[r2SCAN] GaP (P6_3mc), wurtzite phase: Bader charge of Ga (on the site beside 4 P) = 0.91 e, Bader charge of P (on the site beside 4 Ga) = -0.91 e